DFT results

Within PET-OMAD-S (machine-learned potential), AgBGeO4 (space group I-4) is found to have an elastic constant C44 of 49.19 GPa, a Poisson's ratio (Hill average) of 0.322, a longitudinal speed of sound in a polycrystal of 5.489 km/s, a transverse speed of sound in a polycrystal of 2.816 km/s and an elastic Debye temperature of 415.8 K.
Within SevenNet-l3i5 (machine-learned potential), InAl4PAs4 (space group R3m) is found to have an elastic constant C44 of 25.48 GPa, a Poisson's ratio (Hill average) of 0.294, a Vickers hardness (empirical estimate) of 4.506 GPa, a longitudinal speed of sound in a polycrystal of 5.184 km/s, a transverse speed of sound in a polycrystal of 2.798 km/s and an elastic Debye temperature of 321.8 K.
IrPdCuGa (space group F-43m) was studied in DFT-PBEsol, where its elastic constant C44 equals 114.4 GPa, its Poisson's ratio (Hill average) equals 0.353, its longitudinal speed of sound in a polycrystal equals 4.845 km/s, its transverse speed of sound in a polycrystal equals 2.312 km/s and its elastic Debye temperature equals 326.7 K.
Within HISS, NaBrCl2 (space group R-3m) (remark: doubtful: it relaxed to a cell whose proportions differ from the given one's by over 8%) is found to have an elastic constant C44 of 1.91 GPa.
Within PET-OMat-S (machine-learned potential), Ni2CuGa3 (space group P-3m1) is found to have an elastic constant C44 of 29.38 GPa, a Poisson's ratio (Hill average) of 0.395, a longitudinal speed of sound in a polycrystal of 4.522 km/s, a transverse speed of sound in a polycrystal of 1.883 km/s and an elastic Debye temperature of 271.4 K.
Within PET-MAD-S 1.6+D3(BJ) (machine-learned potential), HgAt2 (space group P4_2/nmc) is found to have an elastic constant C44 of 3.19 GPa and a Poisson's ratio (Hill average) of 0.402.
NiAu2Sn2 (space group P-6m2) was studied in PET-OMat-S (machine-learned potential), where its elastic constant C44 equals 14.89 GPa, its Poisson's ratio (Hill average) equals 0.403, its longitudinal speed of sound in a polycrystal equals 3.167 km/s, its transverse speed of sound in a polycrystal equals 1.278 km/s and its elastic Debye temperature equals 159.3 K.
TaTi2SiC4 (space group P3m1) was studied in PET-OMat-S (machine-learned potential), where its elastic constant C44 equals 66.21 GPa, its Poisson's ratio (Hill average) equals 0.335, its longitudinal speed of sound in a polycrystal equals 6.808 km/s, its transverse speed of sound in a polycrystal equals 3.393 km/s and its elastic Debye temperature equals 483.8 K.
As2SSe2 (space group R-3m) was studied in PET-OMAD-S+D3(BJ) (machine-learned potential), where its elastic constant C44 equals 35.72 GPa, its Poisson's ratio (Hill average) equals 0.275, its longitudinal speed of sound in a polycrystal equals 4.159 km/s, its transverse speed of sound in a polycrystal equals 2.316 km/s and its elastic Debye temperature equals 281.3 K.
stannite Ag2CdGeSe4 (space group I-42m) was studied in MACE-MPA-0 (machine-learned potential), where its elastic constant C44 equals 16.46 GPa, its highest zone-centre vibration of the computed cell equals 225.9 cm⁻¹, its Poisson's ratio (Hill average) equals 0.369, its longitudinal speed of sound in a polycrystal equals 3.294 km/s, its transverse speed of sound in a polycrystal equals 1.499 km/s and its elastic Debye temperature equals 166.6 K.
Nb2PbC (space group P6_3/mmc) was studied in PET-OMat-S (machine-learned potential), where its elastic constant C44 equals 71.23 GPa, its Poisson's ratio (Hill average) equals 0.270, its longitudinal speed of sound in a polycrystal equals 4.734 km/s, its transverse speed of sound in a polycrystal equals 2.658 km/s and its elastic Debye temperature equals 344.5 K.
ordered InSb0.5P0.5 (space group P-4m2) was studied in DFT-PBEsol, where its elastic constant C44 equals 30.87 GPa, its Poisson's ratio (Hill average) equals 0.299, its Vickers hardness (empirical estimate) equals 3.671 GPa, its longitudinal speed of sound in a polycrystal equals 3.989 km/s, its transverse speed of sound in a polycrystal equals 2.135 km/s and its elastic Debye temperature equals 229.1 K.
Within PET-OMat-S (machine-learned potential), InGa4P5 (space group R3m) is found to have an elastic constant C44 of 39.04 GPa, a Poisson's ratio (Hill average) of 0.246, a Vickers hardness (empirical estimate) of 6.577 GPa, a longitudinal speed of sound in a polycrystal of 5.585 km/s, a transverse speed of sound in a polycrystal of 3.240 km/s and an elastic Debye temperature of 382.3 K.
Within PET-MAD-S 1.6 (machine-learned potential), NbRuIr2 (space group P4/mmm) is found to have an elastic constant C44 of 208.8 GPa, a Poisson's ratio (Hill average) of 0.241, a longitudinal speed of sound in a polycrystal of 5.457 km/s, a transverse speed of sound in a polycrystal of 3.189 km/s and an elastic Debye temperature of 429.5 K.
CdLaAg2 (space group R-3m) was studied in PET-OMAD-S (machine-learned potential), where its elastic constant C44 equals 21.18 GPa, its Poisson's ratio (Hill average) equals 0.366, its longitudinal speed of sound in a polycrystal equals 3.147 km/s, its transverse speed of sound in a polycrystal equals 1.448 km/s and its elastic Debye temperature equals 169.7 K.
In2Al3AsBi4 (space group R3m) was studied in PET-OMAD-S (machine-learned potential), where its elastic constant C44 equals 17.38 GPa, its Poisson's ratio (Hill average) equals 0.304, its longitudinal speed of sound in a polycrystal equals 3.242 km/s, its transverse speed of sound in a polycrystal equals 1.719 km/s and its elastic Debye temperature equals 179.7 K.
Within PET-OMat-S (machine-learned potential), SrCaIr2Si2 (space group P4mm) is found to have an elastic constant C44 of 33.63 GPa, a Poisson's ratio (Hill average) of 0.177, a longitudinal speed of sound in a polycrystal of 3.881 km/s, a transverse speed of sound in a polycrystal of 2.430 km/s and an elastic Debye temperature of 285.1 K.
Within PET-OMAD-S+D3(BJ) (machine-learned potential), ordered Al0.2Ga0.8N (space group I4/m) is found to have an elastic constant C44 of 229.2 GPa, a Poisson's ratio (Hill average) of 0.225, a longitudinal speed of sound in a polycrystal of 8.233 km/s, a transverse speed of sound in a polycrystal of 4.903 km/s and an elastic Debye temperature of 776.5 K.
KGaO2 (space group I-42d) was studied in SevenNet-0 (machine-learned potential), where its elastic constant C44 equals 36.18 GPa, its Poisson's ratio (Hill average) equals 0.315, its longitudinal speed of sound in a polycrystal equals 5.058 km/s, its transverse speed of sound in a polycrystal equals 2.629 km/s and its elastic Debye temperature equals 349.1 K.
Within MACE-MPA-0 (machine-learned potential), BaAcGaO4 (space group I4mm) is found to have an elastic constant C44 of 56.90 GPa, a Poisson's ratio (Hill average) of 0.296, a longitudinal speed of sound in a polycrystal of 4.966 km/s, a transverse speed of sound in a polycrystal of 2.673 km/s and an elastic Debye temperature of 359.6 K.
B2NP (space group P-4m2) was studied in PET-OMAD-S (machine-learned potential), where its elastic constant C44 equals 229.1 GPa, its Poisson's ratio (Hill average) equals 0.172, its Vickers hardness (empirical estimate) equals 28.35 GPa, its longitudinal speed of sound in a polycrystal equals 12.18 km/s, its transverse speed of sound in a polycrystal equals 7.667 km/s and its elastic Debye temperature equals 1224 K.
BaBi (space group P-6m2) was studied in PET-OMAD-S (machine-learned potential), where its elastic constant C44 equals 17.04 GPa, its Poisson's ratio (Hill average) equals 0.272, its longitudinal speed of sound in a polycrystal equals 2.604 km/s, its transverse speed of sound in a polycrystal equals 1.458 km/s and its elastic Debye temperature equals 137.1 K.
Within DFT-HSE06, GaIn3N3As (space group P3m1) is found to have an elastic constant C44 of 25.06 GPa, a Poisson's ratio (Hill average) of 0.343, a longitudinal speed of sound in a polycrystal of 5.012 km/s, a transverse speed of sound in a polycrystal of 2.452 km/s and an elastic Debye temperature of 318.9 K.
Mg3RuNi2In3 (space group P-62m) was studied in MACE-MPA-0 (machine-learned potential), where its elastic constant C44 equals 24.79 GPa, its Poisson's ratio (Hill average) equals 0.336, its longitudinal speed of sound in a polycrystal equals 4.003 km/s, its transverse speed of sound in a polycrystal equals 1.991 km/s and its elastic Debye temperature equals 254.7 K.